First-principles data

Calculations on platinum substituting for aluminum in hexagonal vanadium aluminum carbide (P6₃/mmc) with r2SCAN yield a local magnetic moment on Pt of 0 μB, a V_rel of 2.3 Å^3, a shortest Pt-V interatomic distance of 2.76 Å and a shortest Pt-Al interatomic distance of 2.79 Å. With r2SCAN, we obtain for platinum on a lattice site in hexagonal hafnium (P6₃/mmc) a local magnetic moment on Pt of 0 μB, a V_rel of -10.6 Å^3 and a shortest Pt-Hf interatomic distance of 3.04 Å.